Computed values

alpha-magnesium hydride(001) slab, 12.0 Å thick | rev-vdW-DF2 | EA 2.2 eV
Si3CGe2(100) slab (I-4m2), H-terminated 3.7 Å slab | GGA-PBE | EA 3.2 eV
ordered GaSe0.875S0.125 (Cm), Ge_Ga defect (site 2 of 8), 1 out of 16 | PBE+D3(BJ) | calculated energy gap between occupied and unoccupied states 0.000 eV
ordered Ge0.4Si0.6(110) slab (C2/m), H-terminated 7.7 Å slab | PW91 | E_vac − E_VBM 4.9 eV
Na3YCl6 (R-3), (11-20) surface, 7.0 Å film | HSE06@PBE | EA 2.0 eV
Mn (Fm-3m), (110) surface, 12.4 Å film | GGA-PBE (remark: doubtful) | surface energy per unit area 3.0 J/m2
KRbS3(100) slab (Cmc2_1), 14.7 Å thick | HSE06@PBE | calculated band gap 2.4 eV
Al2SeS, sheet | SCAN | E_vac − E_VBM 6.3 eV
ZnO (P42/mnm) | GGA-PBE | length of lattice vector a 5.623 Å | lattice parameter c 3.287 Å | theoretical density 5.201 g/cm3 | mean nearest-neighbour distance 1.971 Å | average nearest-neighbor distance around Zn (CN = 4) 2.006 Å; vs lab value: ZnO (wurtzite, P63mc): density 5.7 g/cm³ (300 K)
InGa2AlSb4 (R3m), neutral In interstitial, 32-atom cell | GGA-PBEsol | maximum host-atom displacement 2.649 Å
CaMgSi (Pnma), (001) surface, 4.1 Å film | LDA | E_vac − E_VBM 2.8 eV
Hg3CdRbAs3 (Pmm2) | GGA-PBE | volume per atom 27 Å3/atom
Mg3Hg3Se5S (P31m) | GGA-PBEsol | volume per atom 27 Å3/atom
ordered Sn0.5Ge0.25Si0.25 (P3m1) | GGA-PBEsol | electronic DOS in a window of about ±0.4 eV centered on the Fermi energy 0.153 states/eV per atom
PtRh (R-3m), Ni_Pt defect, dopant: Ni, 25% | GGA-PBE (remark: doubtful) | total spin magnetic moment of the cell 2.007 μ_B
Na2SeO4 (Fddd), (010) surface, 10.4 Å film | GGA-PBE | surface energy per unit area 0.3 J/m2
rock salt barium oxide(001) slab (Fm-3m), 13.7 Å thick | r²SCAN | calculated smallest direct gap 2.571 eV; vs lab value: bulk BaO (NaCl type, Fm-3m): smallest direct gap 3.98 eV (single crystal, 2 K, direct gap at X point)
ordered Si0.5Sn0.5(010) slab (Amm2), H-terminated 10.7 Å slab | GGA-PBE | calculated band gap 0.1 eV
ordered Ca2TiSi0.5Ge0.5O6 (I4/mmm) | rigid-ion Morse (force field) | Debye temperature from elastic constants 767.9 K
K4Cl3Br (R-3m), Ca substituting for K (next to 6 Cl), under +1% of biaxial strain in the (0001) plane ({111} on the underlying cubic axes), 1 in 16 | r2SCAN+SOC (remark: doubtful: it includes the strain energy of another functional's geometry) | substitutional energy 1.4 eV
NbTaO5 (Pm), neutral Va_O defect (site 5 of 5), 28-atom supercell | GGA-PBEsol (remark: doubtful: the moment doesn't fit the electron count, so bands are partly filled on this k-mesh) | total spin magnetic moment of the cell 1.032 μ_B | maximum atom-resolved spin moment 0.411 μ_B
Ti4NbHf3Si8 (Pmm2) | PET-OMat-S (machine-learned potential) | enthalpy of formation -0.5 eV per atom
NbHfC2 (Pmmn), neutral Va_Hf defect, 32-atom supercell | optB88-vdW | electronic DOS in a window of about ±0.4 eV centered on the Fermi energy 0.274 states/eV per atom
InCuNa2P2(001) slab (P-4m2), 21.3 Å thick | LDA | electron work function 2.5 eV